Calculations on CsLuS2 (space group P63/mmc) with PBEsol yield a lowest ω_opt(Γ) (< 0 if imaginary) of 36.20 cm⁻¹, a direction-averaged optical dielectric constant of 5.435, an orientationally averaged refractive index in the long-wavelength limit of 2.331 and a birefringence Δn (ne − no) of -0.139.
Calculations on BeCu2SiS4 (space group I-42m) (+3% biaxial (100) strain at constant perpendicular cell length) with r2SCAN+D4 yield a lowest ω_opt(Γ) (< 0 if imaginary) of 101.5 cm⁻¹, a direction-averaged optical dielectric constant of 6.522 and an orientationally averaged refractive index in the long-wavelength limit of 2.554.
With r2SCAN+D3(BJ), we obtain for HfPt2S5Se (space group P3m1) a lowest ω_opt(Γ) (< 0 if imaginary) of 22.05 cm⁻¹.
With HSE06, we obtain for TiNbP2 (space group P-3m1) a lowest ω_opt(Γ) (< 0 if imaginary) of 217.9 cm⁻¹.
With PBEsol, we obtain for MgHf2Au3 (space group P4/mmm) (at 2.5 GPa) a lowest ω_opt(Γ) (< 0 if imaginary) of 56.07 cm⁻¹.
Calculations on YZrBi (space group I4/mmm) (fixed ScZrBi cell) with HSE06 yield a lowest ω_opt(Γ) (< 0 if imaginary) of 68.33 cm⁻¹.
With r²SCAN, we obtain for MnRh2 (space group C2/m) (remark: not the ground state) a lowest ω_opt(Γ) (< 0 if imaginary) of 118.5 cm⁻¹.
With EAM (force field), we obtain for L21 TiCu2Al (+2% biaxial (110) strain at constant perpendicular cell length) a lowest ω_opt(Γ) (< 0 if imaginary) of 135.7 cm⁻¹.
Calculations on HfV3P2 (space group I4mm) (-1.5% biaxial strain in the (110) plane) with PET-OMAD-S (machine-learned potential) yield a lowest ω_opt(Γ) (< 0 if imaginary) of 125.1 cm⁻¹.
Calculations on SrMgAu2In2 (space group P-3m1) with PET-MAD-S 1.6 (machine-learned potential) yield a lowest ω_opt(Γ) (< 0 if imaginary) of 44.32 cm⁻¹.
Calculations on SnGe4SSe4 (space group R3m) with PBEsol yield a lowest ω_opt(Γ) (< 0 if imaginary) of 45.65 cm⁻¹.
With PBEsol, we obtain for BaZn2Pb3S6 (space group C2/m) a lowest ω_opt(Γ) (< 0 if imaginary) of -117.5 cm⁻¹.